Computed values

| Compound | Space group | Method | Remark | Result |
|---|---|---|---|---|
| Br4ICl3 | Imm2 | rev-vdW-DF2 | doubtful | mh* (harmonic average over directions) 1.567 m_e |
| InGaAl10Sb2As10 | Fmm2 | DFT (r2SCAN) | doubtful | mh* (harmonic average over directions) 0.376 m_e |
| Na2ScSbSe3S | Pm | DFT (PBEsol) | - | mh* (harmonic average over directions) 0.710 m_e; Hill shear modulus 27.31 GPa; Young's modulus (Voigt–Reuss–Hill average) 67.97 GPa; maximum phonon frequency at Γ (simulation cell) 270.2 cm-1; ΔH_mix relative to Na2ScSbSe4 (P2/m) and Na2ScSbS4 (P2/m) 3.268 meV atom⁻¹; VRH Poisson's ratio 0.244 |
| Mg4SnTe2Se3 | Cm | vdW-DF2 | doubtful | mh* (harmonic average over directions) 1.042 m_e |
| ordered Hf0.25Zr0.75Cl2 | Cm | rVV10 | doubtful | mh* (harmonic average over directions) 0.665 m_e |
| ZrMnIrSi | F-43m | DFT (r2SCAN) | - | mh* (harmonic average over directions) 0.396 m_e |
| ordered Mg0.25Cd0.75Te0.75Se0.25 | R3m | HLE17 | - | mh* (harmonic average over directions) 0.364 m_e |
| HfSnGeSiO8 | Imm2 | DFT (PBEsol) | - | mh* (harmonic average over directions) 1.585 m_e; Hill shear modulus 101.2 GPa; Young's modulus (Voigt–Reuss–Hill average) 262.6 GPa; maximum phonon frequency at Γ (simulation cell) 851.6 cm-1; VRH Poisson's ratio 0.298; longitudinal acoustic velocity (polycrystalline average) 7.123 km s⁻¹ |
| Al3B2As5 | Imm2 | r²SCAN+D3(BJ)+SOC | - | mh* (harmonic average over directions) 0.225 m_e |
| CsRb2Au3SbAs | R3m | DFT (r2SCAN) | - | mh* (harmonic average over directions) 0.564 m_e; Hill shear modulus 8.67 GPa; Young's modulus (Voigt–Reuss–Hill average) 22.75 GPa; ΔH_mix relative to CsRb2Au3As2 (R-3m) and CsRb2Au3Sb2 (R-3m) 1.700 meV atom⁻¹; VRH Poisson's ratio 0.313; longitudinal acoustic velocity (polycrystalline average) 2.156 km s⁻¹ |
| Fr2Ni3Te4 | Fmmm | DFT (PBEsol) | doubtful | mh* (harmonic average over directions) 0.779 m_e |
| LiLuSeS | P1 | HISS | - | mh* (harmonic average over directions) 0.651 m_e; Hill shear modulus 31.24 GPa; Young's modulus (Voigt–Reuss–Hill average) 77.73 GPa; maximum phonon frequency at Γ (simulation cell) 289.6 cm-1; ΔH_mix relative to LiLuS2 (R-3m) and LiLuSe2 (R-3m) 6.595 meV atom⁻¹; VRH Poisson's ratio 0.244 |
| Fr2Zn2Te3 | C2/m | DFT (PBEsol) | doubtful | mh* (harmonic average over directions) 0.803 m_e |
| ordered Mg0.5Zn0.5Se0.75Te0.25 | Cm | DFT (r2SCAN) | - | mh* (harmonic average over directions) 0.388 m_e |
| Li4CuNBr2 | Immm | hybrid DFT (HSE06) | doubtful | mh* (harmonic average over directions) 1.191 m_e |
| Zn6S2TeSe3 | P1 | vdW-DF-cx | - | mh* (harmonic average over directions) 0.297 m_e |